DFT results

formula, space group, theory, remark, magnetic moment [μB/atom]
Ni₂Dy₆Si, Immm, r2SCAN, 4f moments left out, 0.00
TlTeI₃, P2₁/c, HSEsol, -, 0.00
MoLa₆O₁₂, R-3, HSE06, -, 0.00
AlSiCN, Pmn2₁, r2SCAN+rVV10, -, 0.00
BaGeO₃, P-1, r2SCAN, -, 0.00
PtK₂Se₂, Immm, r2SCAN+rVV10, -, 0.00
ordered Mg₀.₅Zn₀.₅O, Pna2₁, HSE06, -, 0.00
NbTi₄Bi₇O₂₁, C2, r2SCAN+rVV10, -, 0.00
Co₉Mg₂Ho, R-3m, r2SCAN, 4f moments left out, 1.19
Zn₉Ni₄La₁₁, Cmmm, r2SCAN+rVV10, the magnetic order is undecided, 0.02
PtSeO₄, P4₂/m, r2SCAN, -, 0.00
Pd₂La, Cmcm, r2SCAN, -, 0.00
ScTe₅, Cmcm, r2SCAN+D4, -, 0.00
La4Rh2Br3, P-3m1, r2SCAN+D4, -, 0.00
Hg₂Mg₃Na, Pmma, r2SCAN, -, 0.00
Sr₂MgB₂O₆, C2/m, HSE06+D3, -, 0.00
Dy₂TeS₂, Pnma, HSE06, 4f moments left out, 0.00
BeCdTe₂, Pna2₁, r2SCAN+rVV10, -, 0.00
ordered AgIn₀.₅Ga₀.₅TeSe, C2, r2SCAN+rVV10, -, 0.00
Sc₅Se₆, C2/m, r2SCAN+rVV10, -, 0.00
WLaBaKO₆, F-43m, r2SCAN, -, 0.00
tetragonal spinel Mn₂CdO₄, -, r2SCAN+U, -, 0.00
Cr₂CaO₆, C2/m, r2SCAN+U, -, 0.22
SnBaGe₃O₉, P-6c2, r2SCAN, -, 0.00